DFT results

According to r²SCAN, NbNiRuPt in Pmmm has a plasma frequency of 4.19 eV, a rms Fermi velocity of 5.05 ×10⁵ m/s, a resistivity times mean free path of 15.9 ×10⁻¹⁶ Ω m², a lowest plasma frequency of 3.48 eV, a highest plasma frequency of 5.17 eV and a resistivity times mean free path along best axis of 11.0 ×10⁻¹⁶ Ω m².

At the r²SCAN level, Rb2HPO4 in P21 shows a formation energy of -2.17 eV/atom.

At the r²SCAN level, LaAu2Al4 in Pnma shows an electrons per atom (filled shells, La 5d) of 2.6, a band centre from the Fermi level (filled shells, La 5d) of -2.76 eV, an electrons per atom (filled shells, La 4f) of 0.2, a band centre from the Fermi level (filled shells, La 4f) of -1.82 eV, an electrons per atom (filled shells, Au 5d) of 9.5 and a band centre from the Fermi level (filled shells, Au 5d) of -5.95 eV.

At the r2SCAN+U level, Mg14FeVO16 in P4/mmm shows a field gradient Vzz (Fe) of 19.1 ×10²¹ V/m², a field gradient's asymmetry (Fe) of 0.00, a field gradient Vzz (V) of -1.04 ×10²¹ V/m², a field gradient's asymmetry (V) of 0.00, a quadrupole coupling size (V) of 1.31 MHz and a highest NQR line (V) of 0.280 MHz.

At the r2SCAN+rVV10 level, Cs3Fe2S4 in Pnma shows a mean Bader charge (Cs) of 0.80 e, a mean Bader charge (Fe) of 1.07 e and a mean Bader charge (S) of -1.14 e.

At the r²SCAN level, Nd2Mn3Sb4S12 in P-1 shows an elastic constant (C24) of 2.1 GPa, an elastic constant (C25) of -5.2 GPa, an elastic constant (C26) of -5.4 GPa, an elastic constant (C34) of 2.4 GPa, an elastic constant (C35) of -4.9 GPa and an elastic constant (C36) of -3.0 GPa.

At the r²SCAN level, Sr2MgZn4Sn3 in P-4m2 shows a states at Fermi level with spin-orbit coupling of 0.29 per eV per atom.

At the r²SCAN level, NbVMo4 in P4/mmm shows a bulk modulus of 243 GPa.

At the r²SCAN level, SrZnTeO5 in C2/c shows a mean Bader charge (Sr) of 1.67 e, a mean Bader charge (Zn) of 1.35 e, a mean Bader charge (Te) of 3.47 e and a mean Bader charge (O) of -1.30 e.

According to r2SCAN+rVV10, Tl3CrSb2Se6 in C2/m has a magnetic moment of 0.25 μB/atom.

At the r²SCAN level, Sr3WO5Cl2 in Cmcm shows a mean Bader basin volume (Sr) of 18.1 Å³, a mean Bader basin volume (W) of 9.8 Å³, a mean Bader basin volume (O) of 15.2 Å³ and a mean Bader basin volume (Cl) of 31.8 Å³.

At the r2SCAN with spin–orbit coupling level, NaTlCl3 in R3 shows a valence spin splitting of 8 meV and a conduction spin splitting of 0.00 meV.

According to r²SCAN, Ca3Ag2Ga7 in R-3m has a formation energy of -0.40 eV/atom.

At the r²SCAN level, Sc4PtGeO in Cmcm shows a plasma frequency of 1.31 eV, a rms Fermi velocity of 2.07 ×10⁵ m/s, a resistivity times mean free path of 67.9 ×10⁻¹⁶ Ω m², a lowest plasma frequency of 0.76 eV, a highest plasma frequency of 1.54 eV and a resistivity times mean free path along best axis of 51.1 ×10⁻¹⁶ Ω m².

At the r²SCAN level, Nb2Al3 in Fdd2 shows a reflectance (450 nm) of 49 %, a reflectance (550 nm) of 48 %, a reflectance (633 nm) of 48 % and a reflectance (650 nm) of 48 %.

At the r2SCAN+U+rVV10 level, PbCu2MnCl8 in P-1 shows a magnetic moment of 0.25 μB/atom.

At the r²SCAN level, Li4YTaO6 in C2 shows a distance to the next valence band of 0.05 eV.

At the r²SCAN level, Pt5Zn2Si in Pbam shows a bulk modulus of 218 GPa.

According to r²SCAN, Sc4C2SeS in P-6m2 has a shear modulus of 93.2 GPa, a Young's modulus of 225 GPa, a Poisson ratio of 0.21, a density of 4.12 g/cm³, a hydrostatic bulk modulus of 128 GPa and a universal anisotropy index of 0.01.

At the r²SCAN level, Ba2CeF8 in C2/m shows an electron density of states mass of 26 m_e, an effective density of conduction states at 300 K of 3.3e+21 per cm³, a distance to the next conduction band of 0.07 eV, a hole mass of 22 m_e, a hole density of states mass of 35 m_e and an effective density of valence states at 300 K of 5.2e+21 per cm³.

According to r²SCAN, YNi2Ge in Pnma has an absorption of a small sphere in water (400 to 700 nm) of 18 μm²/μm³ and an absorption of a small sphere in water (700 to 1350 nm) of 4.0 μm²/μm³.

According to r²SCAN, SrRh2Sn2 in I4/mmm has a wavelength (dip in reflectance) of 490 nm and a reflectance (dip in reflectance) of 44 %.

According to r²SCAN, Sc6Ni5Cu in Cmmm has a nearest neighbours (Sc–Ni) of 2.71 Å and a nearest neighbours (Sc–Cu) of 2.75 Å.

According to r²SCAN, Pt2CuSn in I4/mmm has an electrons per atom (filled shells, Pt 5d) of 9.1, a band centre from the Fermi level (filled shells, Pt 5d) of -3.85 eV, an electrons per atom (filled shells, Cu 3d) of 9.8, a band centre from the Fermi level (filled shells, Cu 3d) of -2.88 eV, an electrons per atom (filled shells, Sn 5s) of 1.4 and a band centre from the Fermi level (filled shells, Sn 5s) of -8.92 eV.